compound & symmetry & functional & mean atomic volume [Å³/atom] \\
\hline
NiAlS$_2$ & I-42d & GGA-PBEsol & 17.3 \\